Simulation summary

When BeZnSn2As4 (I-4) is calculated with r2SCAN+rVV10, the formation energy is -0.25 eV per atom. We ran r2SCAN+U on Sr2FeSbO6 (P21/c) and found that its density is 5.97 g/cm³ and its energy above competing phases is -41 meV/atom.